First-principles data

Q: What does PBEsol give for rhombohedral WCd2MgO6 (R3, no. 146) (remark: doubtful)?
A: The mean electron effective mass is 0.81 electron masses.